compound & symmetry & case & method & remark & result \\
\hline
palladium silicide & Fm$\bar{3}$m & substitutional Ag on the Pd site, on 1 of 16 sublattice sites & DFT-PBEsol & doubtful: the average over energy may be far from the value at the Fermi level itself, and can even change the other way & near-Fermi-level density of states (DOS, window half-width ≈ 0.4 eV) 0.470 states/eV per atom \\
LiBiHfTiO$_{6}$ & R3 & - & DFT-PBEsol & - & effective mass of electrons 0.85 mₑ \\
SnGeSeS & Amm2 & - & DFT-PBEsol & - & formation energy per atom -0.30 eV/atom \\
GaAlB$_{2}$N$_{4}$ & Cm & - & PET-OMat-S+D3(BJ) (machine-learned potential) & - & B$_{0}$ 250 GPa \\